Calculated properties

crystal; theory; remark; bond dissociation energy at 0 K [eV]
gas-phase dissociation AuMe(CO) → AuMe + CO; CCSD(T)//ωB97X-D3(BJ); not checked against measurements; 1.36
gas-phase dissociation SiF(OMe)2 → Si(OMe)2 + F; CCSD(T)//ωB97X-D3(BJ); not checked against measurements; 4.52
unimolecular decomposition of VO2Cl(g) to VO2(g) and Cl(g); B2GP-PLYP-D3(BJ)//ωB97X-D3(BJ); not checked against measurements; 4.82
unimolecular decomposition of SiHBr2(g) to SiHBr(g) and Br(g); r2SCAN-D4//ωB97X-D3(BJ); not checked against measurements; 3.00
gas-phase dissociation Mo(EtCp)(CO)(NO) → Mo(EtCp)(NO) + CO; r2SCAN-D4//ωB97X-D3(BJ); "not checked against measurements; the double hybrid and the other functionals disagree; a ground state's spin is unsure"; 2.36
gas-phase dissociation WO2(NEtMe)2 → WO2(NEtMe) + NEtMe; ωB97M-V//ωB97X-D3(BJ); not checked against measurements; 3.79
unimolecular decomposition of NbOCl2(g) to NbOCl(g) and Cl(g); CCSD(T)//ωB97X-D3(BJ); "not checked against measurements; some of this molecule's thresholds have a large triples correction"; 4.91
unimolecular decomposition of RhO(OH)2(g) to Rh(OH)2(g) and O(g); B2GP-PLYP-D3(BJ)//ωB97X-D3(BJ); not checked against measurements; 4.19